tetragonal Co8MoW2Nb (P-4m2), Bi_W, on 1 of 4 sublattice sites; r2SCAN meta-GGA; cell length a: 4.772 Å; c lattice constant: 6.750 Å; mean dopant–neighbour distance over the 16 closest atoms: 2.887 Å; change in average atomic volume: 2.469 %
ScGe2TaO8 (I-4m2), neutral H interstitial, 24-atom cell; r2SCAN meta-GGA (remark: doubtful: differences from other cells or methods may come from unequal k-meshes, smearings or other settings); maximum site-projected spin moment: 0.450 μ_B
monoclinic W2Mo4Si3 (C2); r2SCAN meta-GGA; density of electronic states g(E) within roughly 0.4 eV on either side of the Fermi level: 0.433 states/eV per atom; mixing energy relative to W2Si and Mo2Si in the P-31m structure: -6.462 meV atom⁻¹
trigonal Ga2Au2MgSr (P-3m1), In_Mg, on 1 of 9 sublattice sites; PET-OMAD-S (machine-learned potential); ΔE_sub: 0.92 eV